Computed values

When hexagonal DyZnGa (P6_3/mmc, #194) is calculated with DFT-r2SCAN, the 5d-projected local density of states at the Fermi level per eV per dysprosium atom is 0.81, the 3d-projected local density of states at the Fermi level per eV per zinc atom is 0.017, the 4s-projected local density of states at the Fermi level per eV per gallium atom is 0.006 and the 4p-projected local density of states at the Fermi level per eV per gallium atom is 0.23. We ran r2SCAN+rVV10 on triclinic C10H7ClN4 (P-1, #2) and found that its splitting of the top two valence bands is 0.02 eV.